{"formula": "ZrO2:La (Pca2₁, 6.25% cation-site substitution, 1.56% of O sites vacant for charge balance)", "case": "clamped to the polar phase's (001) plane at +1% biaxial strain, in its own lowest orientation, one quasi-random Zr30La2O63 cell", "xc": "r2SCAN+rVV10", "remark": "not checked against measurements", "shortest axis of the pseudocubic unit cell [angstrom]": 5.065, "intermediate pseudocubic lattice constant [angstrom]": 5.137, "length of the longest pseudocubic cell edge [angstrom]": 5.353}
{"formula": "monoclinic Hf0.5Zr0.5O2 (P21/c) alloyed with Si and Ce at 3.12% and 3.12% of the metal sites, respectively", "case": "stress-free, one quasi-random Hf15Zr15SiCeO64 cell", "xc": "r2SCAN", "remark": "not checked against measurements", "shortest axis of the pseudocubic unit cell [angstrom]": 5.162, "intermediate pseudocubic lattice constant [angstrom]": 5.177, "length of the longest pseudocubic cell edge [angstrom]": 5.357}
{"formula": "monoclinic HfO2 (P21/c) alloyed with Sr and Ta at 6.25% and 12.5% of the metal sites, respectively", "case": "stress-free, one quasi-random Hf26Ta4Sr2O64 cell", "xc": "r2SCAN", "remark": "not checked against measurements", "shortest axis of the pseudocubic unit cell [angstrom]": 5.138, "intermediate pseudocubic lattice constant [angstrom]": 5.198, "length of the longest pseudocubic cell edge [angstrom]": 5.302}
{"formula": "Mg-doped monoclinic HfO2 (P21/c) with 3.12% of cation sites doped, charge-compensating O vacancies on 1.56% of O sites and uncompensated O vacancies on a further 3.12%", "case": "stress-free, one quasi-random Hf31MgO61 cell", "xc": "LDA", "remark": "not checked against measurements", "shortest axis of the pseudocubic unit cell [angstrom]": 5.046, "intermediate pseudocubic lattice constant [angstrom]": 5.130, "length of the longest pseudocubic cell edge [angstrom]": 5.197}